Calculations on a vacuum-separated Hf0.5Zr0.5O2 (111) slab containing 6 cation planes and constructed from the non-centrosymmetric orthorhombic structure (space group Pca2_1) (polarization parallel to c, Hf and Zr on alternate planes, 1×2 cell, 2 × (OH⁻ added at the polarization's positive face, H⁺ added at its negative face), 2 Y substituting Hf and 1 O vacancy per 91 Å² cell, dopants in the outermost cation layer at the polarization's negative face) with r2SCAN+rVV10 (remark: not checked against measurements; includes a lasting rearrangement of the host) yield a mean change on doping in the bond vectors of cation layer 1, counted from the polarization's positive face of 0.00 angstrom, a mean change on doping in the bond vectors of cation layer 2, counted from the polarization's positive face of 0.00 angstrom, a mean change on doping in the bond vectors of cation layer 3, counted from the polarization's positive face of 0.01 angstrom, a mean change on doping in the bond vectors of cation layer 4, counted from the polarization's positive face of 0.02 angstrom, a mean change on doping in the bond vectors of cation layer 5, counted from the polarization's positive face of 0.12 angstrom and a mean change on doping in the bond vectors of cation layer 6, counted from the polarization's positive face of 0.47 angstrom.

With r2SCAN+rVV10, we obtain for a vacuum-separated Hf0.5Zr0.5O2 (100) slab containing 6 cation planes and constructed from the non-centrosymmetric orthorhombic structure (space group Pca2_1) (polarization along c, layer-ordered Hf/Zr, 1×2 surface cell, clean faces, 1 Mg on Hf sites and 1 O vacancy per 51 Å², dopants in the second cation layer on the side whose vacuum level was lower in the undoped film) (remark: not checked against measurements) a mean bond-vector displacement upon doping in cation plane 1, counted from the undoped film's higher-vacuum-level face of 0.02 angstrom, a mean bond-vector displacement upon doping in cation plane 2, counted from the undoped film's higher-vacuum-level face of 0.04 angstrom, a mean bond-vector displacement upon doping in cation plane 3, counted from the undoped film's higher-vacuum-level face of 0.06 angstrom, a mean bond-vector displacement upon doping in cation plane 4, counted from the undoped film's higher-vacuum-level face of 0.18 angstrom, a mean bond-vector displacement upon doping in cation plane 5, counted from the undoped film's higher-vacuum-level face of 0.61 angstrom and a mean bond-vector displacement upon doping in cation plane 6, counted from the undoped film's higher-vacuum-level face of 0.62 angstrom.

With r2SCAN+rVV10, we obtain for a free-standing (001) film of 6 cation layers cut from polar orthorhombic (Pca21) ZrO2 (polar axis c, 1×2 cell, with 2 × (OH⁻ added on the positive face and H⁺ added on the negative face), doped with 2 Gd for Zr and 1 O vacancy per 53 Å² cell, dopants in the outermost cation layer at the polarization's positive face) (remark: not checked against measurements; includes a lasting rearrangement of the host) a mean change on doping in the bond vectors of cation layer 1, counted from the polarization's positive face of 0.72 angstrom, a mean change on doping in the bond vectors of cation layer 2, counted from the polarization's positive face of 0.26 angstrom, a mean change on doping in the bond vectors of cation layer 3, counted from the polarization's positive face of 0.08 angstrom, a mean change on doping in the bond vectors of cation layer 4, counted from the polarization's positive face of 0.03 angstrom, a mean change on doping in the bond vectors of cation layer 5, counted from the polarization's positive face of 0.02 angstrom and a mean change on doping in the bond vectors of cation layer 6, counted from the polarization's positive face of 0.01 angstrom.

With r2SCAN+rVV10, we obtain for a free-standing HfO2 slab (parent phase: monoclinic P21/c, orientation: (-111), cation layers: 6) (adsorbate 2 H2O on each face, 2 Al on Hf site(s) and 1 O vacancy per 44 Å² surface cell, dopants in the second cation layer from a face) (remark: not checked against measurements) an average change in bond vectors upon doping, cation layer 1 counted from the surface near the dopants of 0.54 angstrom, an average change in bond vectors upon doping, cation layer 2 counted from the surface near the dopants of 0.62 angstrom, an average change in bond vectors upon doping, cation layer 3 counted from the surface near the dopants of 0.23 angstrom, an average change in bond vectors upon doping, cation layer 4 counted from the surface near the dopants of 0.10 angstrom, an average change in bond vectors upon doping, cation layer 5 counted from the surface near the dopants of 0.05 angstrom and an average change in bond vectors upon doping, cation layer 6 counted from the surface near the dopants of 0.03 angstrom.